DFT-r2SCAN predicts that FInO5Te2 in C2221, #20 has a shear modulus of 33.7 GPa, a Young's modulus of 79.9 GPa, a Poisson ratio of 0.18, a density of 5.86 g/cm³, a hydrostatic bulk modulus of 40.9 GPa and a universal anisotropy index of 0.31.

DFT-r2SCAN gives CaO12Sn4Zn3 in Im-3, #204 a shear modulus of 85.9 GPa, a Young's modulus of 225 GPa, a Poisson ratio of 0.31, a density of 6.52 g/cm³, a hydrostatic bulk modulus of 195 GPa and a universal anisotropy index of 0.21.